Simulation summary

InGaZnO₄ in the amorphous phase, Ga atom (bonded to 4 O; 3.99 Å from the defect) at interstitial H (charge -1; as a hydroxyl; nearest metals Zn at 2.4 Å, Ga at 2.5 Å, Ga at 2.5 Å, In at 2.7 Å and Zn at 3.2 Å) | HSE06 on r2SCAN geometries (remark: such values missed their lab check; a learned potential made the glass; metals trap two of the electrons, and in HSE06 such forms are almost never as stable as charge +1; includes a lasting rearrangement of the glass) | C_Q (e²qQ/h) of ⁷¹Ga: 13.6 MHz